## argyrodite GaAg₉Se₆ (P2₁3, No. 198)
HSE06 results
theoretical bandgap energy: 0.66 eV